First-principles data

intergranular diffusion of S along the Σ5 (001) twist grain boundary of fcc Cu; r²SCAN (remark: this method missed its lab check); ΔE_sub of S relative to the most stable S state there: 0.00 eV; ΔE(S_Cu–V_Cu) vs. the lowest-energy S configuration there: 0.19 eV; energy difference between the S interstitial or interstitialcy and the most stable state of S there: 0.20 eV